Compound; Space group; Method; V/N [A^3/atom]
K2ZnGeCl6; #146; PET-OMat-S (machine-learned potential); 34.5